DFT results

With DFT-HSE06, we obtain for orthorhombic MoYB4 (Pbam) a computed band-gap energy of 0.52 eV. In the lab, it shows a band gap of 0.28 eV (resistivity vs temperature).

Calculations on tetragonal SnCaSe2 (P4/mmm) with DFT-HSE06 (remark: without spin-orbit coupling) yield a computed band-gap energy of 0.00 eV.

Calculations on monoclinic Ga4Y2Sr6O15 (P2/c) with DFT-r2SCAN yield a computed band-gap energy of 4.30 eV.

Calculations on NaCaIrH6 (F-43m) with DFT-HSE06 yield a computed band-gap energy of 4.82 eV.

Calculations on half-Heusler LiInSn (F-43m) with DFT-r2SCAN yield a computed band-gap energy of 0.00 eV.

Calculations on Ga2GeSe (I-42d) with DFT-PBEsol yield a computed band-gap energy of 0.33 eV.

With DFT-HSE06, we obtain for Ca2NiWO6 (P21/c) a computed band-gap energy of 4.23 eV.

Calculations on alpha-ZnP2O6 with DFT-HSE06 yield a computed band-gap energy of 7.15 eV.

With an optimally tuned hybrid with spin-orbit coupling, we obtain for Cs2TlAgF6 (Fm-3m) a computed band-gap energy of 4.11 eV.

Calculations on monoclinic Al22Mg7O40 (Cm) with DFT-HSE06 yield a computed band-gap energy of 4.71 eV.

With DFT-HSE06, we obtain for orthorhombic V2O5 (Pmmn) a computed band-gap energy of 3.73 eV. In the lab, it shows a band gap of 2.3 eV.

Calculations on rhombohedral TiHf4N5 (R-3m) with DFT-r2SCAN yield a computed band-gap energy of 0.00 eV.

With G0W0 with spin-orbit coupling, we obtain for monoclinic Ge2Te3 (C2/m) a computed band-gap energy of 1.39 eV.

Calculations on wurtzite-derived Mg2SbN3 (Cmc21) with DFT-HSE06 yield a computed band-gap energy of 2.70 eV.

Calculations on orthorhombic VInO4 with DFT-HSE06 yield a computed band-gap energy of 4.71 eV.

With DFT-r2SCAN, we obtain for pyrite-type SiN2 a computed band-gap energy of 5.75 eV.